Task: estimate the LC-ωPBE-D3(BJ)/SMD//B3LYP-D4 result for the rupture of the Si–N linkage upon HF2⁻ attack on SiF3–NHSiH3 (a molecular model of silicon nitride) in aqueous media (no further explicit waters, etchant at 1 mol/L, associative path) (remark: this method missed its lab check; no saddle was found, so a constrained structure stands in for it; with so few waters the separated reactants lie too high, so the etchant seems too reactive).
Answer: Gibbs energy of the third transition state relative to the separated reactants (Si-N breaks, 25 °C) -57.2 kJ/mol

Task: estimate the RPBE result for the bcc W/B20 CoSi interface with W(110) ∥ CoSi(001) as the contact planes (stack given from the bottom upwards, 8:3 matched surface cells, coherency strain up to 1.9%, azimuthal misorientation 10° between successive crystals' close-packed rows) (remark: the same calculation in r2SCAN missed its lab check; an idealized interface).
Answer: work of adhesion (between the lower W and the upper CoSi) 3.42 J/m²

Task: estimate the B2GP-PLYP-D3(BJ)//ωB97X-D3(BJ) result for gaseous MnH(CO)3⁻ (doublet, anion of: tricarbonylhydridomanganese).
Answer: electronic energy of the quartet relative to the doublet 0.80 eV

Q: What does ωB97M-V without VV10//ωB97X-D3(BJ) give for gaseous Sn(OH)(dmamp) (name: (1-dimethylamino-2-methyl-2-propoxo)(hydroxo)tin) (remark: not checked against measurements)?
A: The mean static electronic polarizability is 19.5 Å³.

Q: What does r2SCAN meta-GGA give for the 13 non-hydroxyl O atoms (those within 4 Å of the defect) at interstitial H (charge -1; as a hydroxyl; nearest metals Ga at 2.4 Å, In at 2.6 Å, Ga at 2.7 Å, Zn at 2.8 Å and In at 3.3 Å) in am-InGaZnO4 (remark: not checked against measurements; a learned potential made the glass; it may ionize in a larger cell; metals trap two of the electrons, and in HSE06 such forms are almost never as stable as charge +1; without the cell's charged background, about 0.2 eV higher per unit of positive charge)?
A: The mean initial-state O 1s binding-energy shift (relative to the same atoms without the defect) is -0.09 eV.

Task: estimate the HSE06 hybrid DFT result for (Mo_Se–V_Se) pair, both in one Se plane, in free-standing trigonal-prismatic (2H) monolayer MoSe2 (remark: may be a broken-symmetry spin state; such sites, shapes and spins missed their lab check).
Answer: net spin moment (charge -1) 1 μB

Task: estimate the RPBE//rev-vdW-DF2 result for the dissociation of adsorbed WBr2 into adsorbed WBr and Br on W(110).
Answer: activation barrier from the adsorbed reactant 0.55 eV

Task: estimate the PBEsol (partly with r2SCAN force constants) + T-matrix and Boltzmann transport result for B replacing C (B(C)) in beta-SiC (N_defect = 1e20 cm^-3, charge state -1, free-carrier scattering omitted) (remark: the same calculation in r2SCAN missed its lab check on dopants that give free carriers; the defect's scattering is probably a little low; the change in the bonds probably reaches beyond the atoms calculated).
Answer: lattice thermal conductivity at 200 K 762 W/(m K), lattice thermal conductivity at 400 K 293 W/(m K) and lattice thermal conductivity at 600 K 181 W/(m K)

Q: What does HSE06 hybrid DFT give for NH on S's site in free-standing monolayer 2H-MoS2 (remark: such sites, shapes and spins missed their lab check)?
A: The net spin moment (charge 0) is 0.0 μB.

Q: What does ωB97M-V/SMD//B3LYP-D4 with 12 explicit outer waters give for aqueous-phase [Cu(C3H2O4)(OH)(H2O)2]− (square pyramidal, doublet, ligand bound by 2 carboxyl O; ligand, in any protonation state: malonate)?
A: The total intrinsic atomic orbital charge on the outer waters is -0.31 e.

Q: What does r2SCAN + SOC + Boltzmann transport give for Nb2AlC MAX phase (remark: the same calculation in r2SCAN missed its lab check)?
A: The phonon-limited resistivity at 673 K (along a) is 31.6 μΩ cm, the phonon-limited resistivity at 673 K (along c) is 166 μΩ cm and the phonon-limited resistivity at 673 K (averaged over directions) is 43.2 μΩ cm.

Q: What does optB88-vdW//rev-vdW-DF2 give for SiBr2I adsorbed on Si-terminated Mo3Si(110) (remark: the same calculation in rev-vdW-DF2 missed its lab check)?
A: The formation energy (against HBr(g), SiH4(g), HI(g) and H2(g)) is -4.25 eV.

Q: What does HSE06 on r2SCAN geometries give for a Zn atom (bonded to 4 O; 2.72 Å from the defect) at an O vacancy (charge +2; the missing O was bonded to 1 Ga and 3 Zn; nearest metals Zn at 2.2 Å, Ga at 2.5 Å, Zn at 2.6 Å, Zn at 2.7 Å and Zn at 3.4 Å) in amorphous In-Ga-Zn oxide (In:Ga:Zn = 1:3:6) (remark: such values missed their lab check; a learned potential made the glass; the sign means little, as η is near 1)?
A: The quadrupole coupling C_Q of ⁶⁷Zn is 16.7 MHz.

Q: What does transition-state theory on ωB97M-V//r2SCAN+rVV10 with a CCSD(T) cluster correction give for the etch step (*O)3SiF + HCl(g) → (*O)2SiClF + *OH (HCl breaking the Si-O back bond) on OH-terminated α-cristobalite SiO2(101) (4.9 single silanols/nm²) (surface unit cell of 1.63 nm²) (remark: r2SCAN+rVV10 missed its lab check on barriers)?
A: The log10 of the rate of crossing the barrier in s⁻¹ (from the gas at 1 Torr, per free site, 25 °C) is -21.2, the log10 of the rate of crossing the barrier in s⁻¹ (from the gas at 1 Torr, per free site, 250 °C) is -11.1, the log10 of the rate of crossing the barrier in s⁻¹ (from the gas at 1 Torr, per free site, 600 °C) is -5.7, the log10 of the rate constant of crossing the barrier in s⁻¹ (from the adsorbed state, 25 °C) is -18.0, the log10 of the rate constant of crossing the barrier in s⁻¹ (from the adsorbed state, 250 °C) is -5.2 and the log10 of the rate constant of crossing the barrier in s⁻¹ (from the adsorbed state, 600 °C) is 1.6.

Q: What does HSE06 on r2SCAN geometries give for an O atom (bonded to 1 In and 2 Ga; 3.28 Å from the defect) at an O vacancy holding one H (charge -1; as H on metal; the missing O was bonded to 1 In and 2 Ga; nearest metals In at 1.5 Å, Ga at 1.7 Å, Ga at 2.7 Å, Ga at 3.5 Å and In at 3.7 Å) in amorphous indium gallium oxide with an atomic In:Ga ratio of 1:1 (remark: such values missed their lab check; a learned potential made the glass; metals trap two of the electrons, and in HSE06 such forms are almost never as stable as charge +1)?
A: The quadrupole coupling C_Q of ¹⁷O is 5.37 MHz.

Task: estimate the RPBE//rev-vdW-DF2 result for TiI4 adsorbed on the Si-terminated C54-TiSi2(111) surface precovered with 8.8 Si atoms/nm² (1.36 nm² surface supercell) (remark: the same calculation in rev-vdW-DF2 missed its lab check on clean surfaces; an adsorbed state may be short-lived).
Answer: change in adsorption energy from the clean surface (positive if weaker) 0.28 eV

Q: What does RPBE//r2SCAN+rVV10 give for the etch step HBr(g) → Br (on 1 Al) + H (on 1 O) (HBr splitting its H-Br bond, starting over Al and O) on amorphous Al2O3 with 7.2 F per nm² (1.11 nm² cell) (remark: not checked against measurements; a lower path may exist; a surface atom is also pulled from its site; one patch of a glass that a learned potential made; the surface is metastable, as it has a lower form)?
A: The activation barrier (from the adsorbed state) is 0.45 eV and the transition-state energy (relative to the separated reactants) is 0.22 eV.

Q: What does rev-vdW-DF2 give for Ir(cyclo[C(CH2)CHCHCHCH])(cod) adsorbed on Ir(111) (cod: 1,5-cyclooctadiene) (remark: this method missed its lab check)?
A: The formation energy (against Ir(s), CH4(g) and H2(g)) is 11.15 eV.

Q: What does transition-state theory on r2SCAN+rVV10 give for the etch step (*Si)2(*SiCl)SiCl + H2O(g) → (*Si)2(*SiCl)Si(OH) + HCl(g) (H2O replacing Cl) on chlorine-passivated Si(100)-2×1 surface with one chlorine atom on each dimer atom (1.18 nm² supercell) (remark: this method missed its lab check on barriers)?
A: The log10 of the rate of crossing the barrier in s⁻¹ (from the gas at 1 Torr, per free site, 25 °C) is -6.3, the log10 of the rate of crossing the barrier in s⁻¹ (from the gas at 1 Torr, per free site, 250 °C) is -2.9, the log10 of the rate of crossing the barrier in s⁻¹ (from the gas at 1 Torr, per free site, 600 °C) is -0.9, the log10 of the rate constant of crossing the barrier in s⁻¹ (from the adsorbed state, 25 °C) is -1.8, the log10 of the rate constant of crossing the barrier in s⁻¹ (from the adsorbed state, 250 °C) is 4.0 and the log10 of the rate constant of crossing the barrier in s⁻¹ (from the adsorbed state, 600 °C) is 7.1.

Q: What does r2SCAN+rVV10 on rev-vdW-DF2 geometries give for an ordered monolayer of the sulfonic acid C6H6O3S (R-SO3H → RSO3* + ½ H2, R = phenyl) on adsorbate-free Cu(111) surface (molecular coverage 4.55 nm⁻², 2 per periodic cell) (remark: this kind of calculation missed its lab check; such changes were mostly too negative)?
A: The change in work function on coating is -2.33 eV.

Q: What does r2SCAN+rVV10//rev-vdW-DF2 give for atomic iodine adsorbed on ruthenium (0001) with chlorine preadsorbed at 7.9 atoms/nm² (1.02 nm² surface supercell) (remark: the same calculation in rev-vdW-DF2 missed its lab check on clean surfaces)?
A: The adsorption energy (negative if bound) is -1.93 eV and the change in adsorption energy from the clean surface (positive if weaker) is 1.97 eV.

Task: estimate the LAK on r2SCAN geometries result for an O atom (neighbours Ga at 1.85 Å (which has 3 O), Ga at 1.91 Å (5 O), Zn at 1.95 Å (4 O); 2.86 Å from the defect) at an O vacancy (charge +1; the missing O was bonded to 3 Ga; nearest metals Ga at 1.7 Å, Ga at 1.8 Å, Ga at 2.3 Å, Ga at 3.4 Å and Ga at 3.4 Å) in amorphous gallium zinc oxide with an atomic Ga:Zn ratio of 5:1 (remark: a learned potential made the glass; this form is never the stable one in HSE06).
Answer: net s spin on the atom (in its PAW sphere) 0.007 electrons and net p spin on the atom (in its PAW sphere) 0.072 electrons

Q: What does r2SCAN+rVV10 give for wurtzite GaN with 4.17% Ca and 4.17% Hf on the cation sublattice (fully relaxed, single Ga44Ca2Hf2N48 SQS)?
A: The effective coordination number of N is 3.9 and the mean bond length of N is 1.956 Å.

Q: What does PBE0-D3(BJ)//ωB97X-D3(BJ) give for the gas-phase reaction HfCl4 + Si(OSiH3)3 → HfCl3 + SiCl(OSiH3)3 (second reactant: a molecular model of an E′ centre, which is a threefold Si with an unpaired electron; surface modeled: silica) (remark: not checked against measurements; strong spin-orbit coupling is left out)?
A: The reaction enthalpy at 298 K is 3.9 kJ/mol.